When ZrAuGa in F4̄3m is calculated with PBEsol, the stiffness matrix element C44 is 66.39 GPa, the isotropic Poisson ratio (VRH) is 0.323, the longitudinal sound velocity vl (polycrystalline) is 4.515 km s⁻¹, the aggregate shear-wave velocity VS is 2.311 km s⁻¹ and the elastic-constant Debye temperature TD is 283.7 K.
We ran HISS+SOC on Ti₄PAsBiSb in P2/m (-3% biaxial strain in the (001) plane) and found that its computed bandgap is 0.00 eV.
We ran SevenNet-l3i5 (machine-learned potential) on HfMoGe in Pnma (+0.5% uniaxial strain along [010]) (remark: without LO-TO splitting) and found that its ω_max(Γ) is 271 cm⁻¹.
We ran r2SCAN+SOC on PtPd6Au in Fm-3m and found that its volume per atom is 15.2 Å3/atom.
When B1 GaP is calculated with PBEsol, the heat of formation is -0.06 eV atom⁻¹. In experiments on GaP (cubic, F-43m), the formation enthalpy is -102.5 kJ/mol (298 K).
We ran r2SCAN on SrInClBr2 in P21/m and found that its volume per atom is 34.5 Å3/atom.
We ran GW (G₀W₀@r2SCAN) on Ga₂AlAs₃ in C222₁ and found that its computed minimum direct energy gap is 1.950 eV.
When YInI₄ in C2/m is calculated with rVV10, the volume per atom is 42.6 Å3/atom.
We ran PBEsol on KTaF₆ in P4₂/mcm and found that its heat of formation is -3.27 eV atom⁻¹.
We ran MS0 on BaRhCl₆ in R3̄m and found that its DOS within ~0.2 eV of EF is 0.483 states/eV per atom, its spin polarization around the Fermi energy is -94.76 % and its largest single-site spin moment (m_max) is 0.493 μ_B.
When LaIrGa₅ in P4/mmm is calculated with LDA, the volume per atom is 18.6 Å3/atom.
When GaBiS₃ in P2₁/m is calculated with PBEsol, the hole eff. mass (directional harmonic avg.) is 0.580 m₀, the polycrystalline shear modulus in the Voigt-Reuss-Hill approximation is 18.13 GPa, the Young's modulus E in the Hill approximation is 47.41 GPa, the frequency of the highest optical mode at Γ in the computed cell is 331.6 cm⁻¹, the isotropic Poisson ratio (VRH) is 0.308 and the longitudinal sound velocity vl (polycrystalline) is 3.498 km s⁻¹.
When C40 TaSi₂ (at 10 GPa) is calculated with HSE06, the DOS within ~0.2 eV of EF is 0.253 states/eV per atom.
We ran PBEsol on RhPd in P6̄m2 and found that its volume per atom is 14.1 Å3/atom.
When Rb2N3I in P4/mbm is calculated with r2SCAN, the unit-cell edge length a is 6.290 Å, the c-axis lattice parameter is 8.061 Å, the volumetric mass density is 3.539 g/cm³, the avg. NN distance rNN is 2.257 Å and the average distance between Rb and its 4 nearest neighbours is 3.108 Å.
When HfV₃N₂ in Amm2 (on the lattice of HfZr3N2) is calculated with HSE06, the magnetic moment per atom is 0.48 μ_B/atom.
We ran PBEsol on ordered Sn₀.₂₅Si₀.₂₅Ge₀.₅ in Fmm2 (+1.5% biaxial strain in the (010) plane) and found that its DOS within ~0.2 eV of EF is 0.067 states/eV per atom, its strain energy per atom is 3.323 meV per atom and its average of the two in-plane principal stresses (tension taken as positive) is 1.390 GPa.
We ran HSE06 on K2CdSnBi2 in P3m1 and found that its volume per atom is 40.9 Å3/atom.
We ran HSE06 on YCo in P2₁/m and found that its DOS within ~0.4 eV of EF is 0.551 states/eV per atom.
When MgCdHg₂Te₄ in I4̄2m is calculated with HSE06, the computed bandgap is 1.05 eV.
When VSi in P2₁3 is calculated with HSE06, the DOS within ~0.2 eV of EF is 0.303 states/eV per atom.
We ran PBEsol on V5Ir in Cmmm and found that its resistivity ρ at 300 K is 12.9 uOhm cm.
We ran PBEsol on CsAuClF₂ in C2/m and found that its B0 is 10 GPa.
We ran r2SCAN on Al₄NAs₂Sb in I4̄ and found that its min. optical phonon freq. at Γ (imag. as negative) is 111.5 cm⁻¹.